Calculated properties

## aqueous protolytic equilibrium [Zn(C2H8N2)(H2O)4]²⁺ ⇄ [Zn(C2H8N2)(OH)(H2O)3]⁺ + H⁺, ligand, in any protonation state: ethylenediamine
r²SCAN-D4/SMD//B3LYP-D4 with 12 explicit outer waters results
remark: the same calculation in ωB97M-V/SMD missed its lab check; the method's mean absolute error on like measurements is 2.6 log units
negative base-10 logarithm of the acid dissociation constant at 25 °C: 7.5

## acid dissociation [Cu(HSO4)(H2O)3] ⇌ [Cu(SO4)(H2O)2]⁻ + H2O + H⁺ in aqueous solution, ligand, in any protonation state: sulfate
r²SCAN-D4/SMD//B3LYP-D4 with 12 explicit outer waters results
remark: the same calculation in ωB97M-V/SMD missed its lab check; the method's mean absolute error on like measurements is 2.6 log units; a species often fell apart among outer waters
negative base-10 logarithm of the acid dissociation constant at 25 °C: -1.3

## acid dissociation [Si(OH)4] ⇌ [SiO(OH)3]⁻ + H⁺ in water
ωB97M-V/C-PCM//B3LYP-D4 with no outer waters and a literature proton hydration energy results
remark: the same calculation in ωB97M-V/SMD missed its lab check
negative base-10 logarithm of the acid dissociation constant at 25 °C: 15.5

## the aqueous equilibrium [Ru(C4H5O6)(H2O)4]²⁺ ⇌ [Ru(C4H4O6)(H2O)4]⁺ + H⁺, ligand, in any protonation state: L-tartrate
ωB97M-V/SMD//B3LYP-D4 with no outer waters and a literature proton hydration energy results
remark: this method missed its lab check; the method's mean absolute error on like measurements is 4.1 log units
negative base-10 logarithm of the acid dissociation constant at 25 °C: -6.9
ΔG° of reaction at 25 °C: -39.6 kJ mol⁻¹

## ionization equilibrium [Ga(C2H6O7P2)(H2O)4]⁺ ⇌ H⁺ + [Ga(C2H6O7P2)(OH)(H2O)3] in aqueous media, ligand, in any protonation state: 1-hydroxyethane-1,1-diphosphonate
LC-ωPBE-D3(BJ)/SMD//B3LYP-D4 with no outer waters and a literature proton hydration energy results
remark: the same calculation in ωB97M-V/SMD missed its lab check; the method's mean absolute error on like measurements is 4.1 log units
negative base-10 logarithm of the acid dissociation constant at 25 °C: 3.2

## ionization of the monoanion [NbOF3(OH)(H2O)]⁻ to the dianion [NbOF3(OH)2]²⁻ and H⁺ in aqueous media
ωB97M-V/SMD//B3LYP-D4 with no outer waters and a literature proton hydration energy results
remark: this method missed its lab check; the method's mean absolute error on like measurements is 4.1 log units
negative base-10 logarithm of the acid dissociation constant at 25 °C: 10.5
ΔG° of reaction at 25 °C: 60.1 kJ mol⁻¹

## aqueous-phase deprotonation [Al(H2O)6]³⁺ → [Al(OH)(H2O)5]²⁺ + H⁺
PBE0-D3(BJ)/SMD//B3LYP-D4 with no outer waters and a literature proton hydration energy results
remark: the same calculation in ωB97M-V/SMD missed its lab check; the method's mean absolute error on like measurements is 4.1 log units
negative base-10 logarithm of the acid dissociation constant at 25 °C: -0.2

## ionization equilibrium [Ti(OH)3(H2O)3]⁺ ⇌ H⁺ + [Ti(OH)4(H2O)2] in aqueous media
PBE0-D3(BJ)/SMD//B3LYP-D4 with no outer waters and a literature proton hydration energy results
remark: the same calculation in ωB97M-V/SMD missed its lab check; the method's mean absolute error on like measurements is 4.1 log units
negative base-10 logarithm of the acid dissociation constant at 25 °C: 5.0

## the aqueous equilibrium [Si(C2H4NO2)2(OH)2] + H2O ⇌ [Si(C2H4NO2)2(OH)3]⁻ + H⁺, ligand, in any protonation state: glycinate
LC-ωPBE-D3(BJ)/SMD//B3LYP-D4 with no outer waters and a literature proton hydration energy results
remark: the same calculation in ωB97M-V/SMD missed its lab check; the method's mean absolute error on like measurements is 4.1 log units
negative base-10 logarithm of the acid dissociation constant at 25 °C: 17.6

## the aqueous equilibrium [Sb(OH)5(H2O)] ⇌ [Sb(OH)6]⁻ + H⁺
DLPNO-CCSD(T)/CBS//B3LYP-D4 plus ωB97M-V/SMD solvation with no outer waters and a literature proton hydration energy results
remark: the same calculation in ωB97M-V/SMD missed its lab check; the method's mean absolute error on like measurements is 4.4 log units
negative base-10 logarithm of the acid dissociation constant at 25 °C: 1.6

## the aqueous equilibrium [RuO(OH)4] ⇌ [RuO3(OH)(H2O)]⁻ + H⁺
ωB97M-V/SMD//B3LYP-D4 with no outer waters and a literature proton hydration energy results
remark: this method missed its lab check; the method's mean absolute error on like measurements is 4.1 log units
negative base-10 logarithm of the acid dissociation constant at 25 °C: 7.6
ΔG° of reaction at 25 °C: 43.4 kJ mol⁻¹

## aqueous equilibrium [Ce(NH3)(H2O)8]³⁺ ⇌ [Ce(NH3)(OH)(H2O)6]²⁺ + H2O + H⁺
r²SCAN-D4/SMD//B3LYP-D4 with 12 explicit outer waters results
remark: the same calculation in ωB97M-V/SMD missed its lab check; the method's mean absolute error on like measurements is 2.6 log units; Ce's f orbital was held fixed, which can move it by several kJ/mol
negative base-10 logarithm of the acid dissociation constant at 25 °C: 7.4

## the aqueous equilibrium [MoOF(OH)3]⁻ + H2O ⇌ [MoOF(OH)4]²⁻ + H⁺
ωB97M-V/C-PCM//B3LYP-D4 with no outer waters and a literature proton hydration energy results
remark: the same calculation in ωB97M-V/SMD missed its lab check
negative base-10 logarithm of the acid dissociation constant at 25 °C: 20.3

## aqueous protolytic equilibrium [TiF(OH)(H2O)4]²⁺ ⇄ [TiOF(H2O)4]⁺ + H⁺
DLPNO-CCSD(T)/CBS//B3LYP-D4 plus ωB97M-V/SMD solvation with no outer waters and a literature proton hydration energy results
remark: the same calculation in ωB97M-V/SMD missed its lab check; the method's mean absolute error on like measurements is 4.4 log units
negative base-10 logarithm of the acid dissociation constant at 25 °C: -14.2

## the aqueous equilibrium C10H16N2O8 ⇌ C10H15N2O8⁻ + H⁺, ligand, in any protonation state: ethylenediaminetetraacetate
r²SCAN-D4/SMD//B3LYP-D4 with 12 explicit outer waters results
remark: the method's mean absolute error on like measurements is 2.0 log units
negative base-10 logarithm of the acid dissociation constant at 25 °C: -0.4

## H⁺ release from C3H7NO2 forming C3H6NO2⁻ in aqueous medium, ligand, in any protonation state: β-alaninate
PBE0-D3(BJ)/SMD//B3LYP-D4 with 12 explicit outer waters results
remark: the method's mean absolute error on like measurements is 1.6 log units
negative base-10 logarithm of the acid dissociation constant at 25 °C: 8.4